First-principles data

When Mg solute at the (10-11)[1-210] STGB in hcp Ru (substitutional at Ru site, 7.6 solute atoms/nm²) is calculated with r2SCAN + Landauer transport (remark: this method missed its lab check on pure metals' clean boundaries; may not be converged), the specific resistance added to the clean boundary's is 0.768 fΩ m², the specific resistance is 1.05 fΩ m², the mean electron reflection probability is 63.1 % and the Landauer conductance per area is 0.5996 ×10¹⁵ S/m².

We ran LAK + Landauer transport on the θ-CuAl2 (112)[1-10] symmetric tilt grain boundary with Cl replacing Cu (solute coverage 1.21 atoms/nm²) (remark: the same calculation in r2SCAN missed its lab check on pure metals' clean boundaries; may include another fault beside the boundary; a lower structure may exist; may not be converged) and found that its specific resistance added to the clean boundary's is 0.212 fΩ m², its specific resistance is 0.824 fΩ m², its mean electron reflection probability is 44.5 % and its Landauer conductance per area is 0.5404 ×10¹⁵ S/m².

When W at the Σ5 (210)[001] symmetric tilt grain boundary in fcc Rh (substituting for Rh, 6.19 solute atoms per nm²) is calculated with r2SCAN + Landauer transport (remark: this method missed its lab check on pure metals' clean boundaries; may not be converged), the specific resistance added to the clean boundary's is 0.468 fΩ m², the specific resistance is 0.777 fΩ m², the mean electron reflection probability is 64.7 % and the Landauer conductance per area is 0.8323 ×10¹⁵ S/m².

We ran r2SCAN + Landauer transport on C in fcc Cu (at the Σ3 (111)[1-10] coherent twin STGB) (interstitial, 1.51 solute atoms/nm²) (remark: this method missed its lab check on pure metals' clean boundaries; the solute hardly binds there; the solute's site lies off the boundary plane; may not be converged) and found that its specific resistance added to the clean boundary's is 0.196 fΩ m², its specific resistance is 0.222 fΩ m², its mean electron reflection probability is 19.9 % and its Landauer conductance per area is 0.8939 ×10¹⁵ S/m².

We ran PBEsol + Landauer transport on Sn at the Σ5 (210)[001] symmetric tilt grain boundary of Ir (fcc) (substitutional at Ir site, 6.05 solute atoms/nm²) (remark: the same calculation in r2SCAN missed its lab check on pure metals' clean boundaries; may not be converged) and found that its specific resistance added to the clean boundary's is 0.45 fΩ m², its specific resistance is 0.898 fΩ m², its mean electron reflection probability is 65.0 % and its Landauer conductance per area is 0.7236 ×10¹⁵ S/m².

We ran r2SCAN + Landauer transport on substitutional Ni on Ru sites at the Σ3 (112)[1-10] STGB in CsCl-structured RuAl (solute coverage 2.29 atoms/nm²) (remark: this method missed its lab check on pure metals' clean boundaries; the solute hardly binds there; the solute's site lies off the boundary plane; may not be converged) and found that its specific resistance added to the clean boundary's is 0.198 fΩ m², its specific resistance is 0.853 fΩ m², its mean electron reflection probability is 53.8 % and its Landauer conductance per area is 0.6311 ×10¹⁵ S/m².

We ran LAK + Landauer transport on substitutional Zn on Ni sites at the Σ3 (112)[1-10] STGB in CsCl-structured NiAl (solute coverage 1.24 atoms/nm²) (remark: the same calculation in r2SCAN missed its lab check on pure metals' clean boundaries; may not be converged) and found that its specific resistance added to the clean boundary's is 0.020 fΩ m², its specific resistance is 0.326 fΩ m², its mean electron reflection probability is 25.4 % and its Landauer conductance per area is 0.7799 ×10¹⁵ S/m².

When W substituting for Sc at the Σ5 (210)[001] symmetric tilt grain boundary in L12 Al3Sc (2.68 solute atoms per nm²) is calculated with PBEsol + Landauer transport (remark: the same calculation in r2SCAN missed its lab check on pure metals' clean boundaries; may not be converged), the specific resistance added to the clean boundary's is 0.67 fΩ m², the specific resistance is 2.15 fΩ m², the mean electron reflection probability is 55.5 % and the Landauer conductance per area is 0.2576 ×10¹⁵ S/m².

When O interstitial at the asymmetric Σ17 (1 -5 5)/(-7 -1 1) grain boundary in bcc Mo (misorientation 61.9°) (ML-potential energy ranking 26 of 60 (1 = lowest energy), solute loading 0.71 atoms per nm²) is calculated with LAK + Landauer transport (remark: the same calculation in r2SCAN missed its lab check on pure metals' clean boundaries), the specific resistance added to the clean boundary's is 0.075 fΩ m², the specific resistance is 1.10 fΩ m², the mean electron reflection probability (incident from the (1 -5 5) grain) is 54.9 %, the mean electron reflection probability (incident from the (-7 -1 1) grain) is 57.4 % and the Landauer conductance per area is 0.5105 ×10¹⁵ S/m².

We ran r2SCAN + Landauer transport on Zn substituting for Si at the (110) twin boundary in MnP-type NiSi (2.94 solute atoms per nm²) (remark: this method missed its lab check on pure metals' clean boundaries; may not be converged) and found that its specific resistance added to the clean boundary's is 0.21 fΩ m², its specific resistance is 1.38 fΩ m², its mean electron reflection probability is 45.5 % and its Landauer conductance per area is 0.3300 ×10¹⁵ S/m².

We ran r2SCAN + Landauer transport on the Co-decorated Σ9 (114)[1-10] symmetric tilt grain boundary in bcc W (substitutional at W site, 2.35 solute atoms/nm²) (remark: this method missed its lab check on pure metals' clean boundaries; the functionals differ widely on the added resistance; what a magnetic solute adds depends strongly on the functional; the functionals differ on the solute's moment; may not be converged) and found that its specific resistance added to the clean boundary's is 0.010 fΩ m², its specific resistance is 1.33 fΩ m², its mean electron reflection probability is 53.7 % and its Landauer conductance per area is 0.4033 ×10¹⁵ S/m².

We ran r2SCAN + Landauer transport on Cl substitutionals on Ti sites at the (011) TB in C54 TiSi2 (0.88 solute atoms per nm², axes named a < b < c) (remark: this method missed its lab check on pure metals' clean boundaries; may not be converged) and found that its specific resistance added to the clean boundary's is 0.494 fΩ m², its specific resistance is 1.32 fΩ m², its mean electron reflection probability is 44.7 % and its Landauer conductance per area is 0.3385 ×10¹⁵ S/m².